We ran r²SCAN on the bcc molybdenum (110) junction containing 10.7 oxygen atoms per square nanometre at the interface (lower layer first, close-packed rows parallel) (remark: this method missed its lab check; an idealized interface) and found that its work of separation for the easiest cleavage plane is 1.89 J/m2.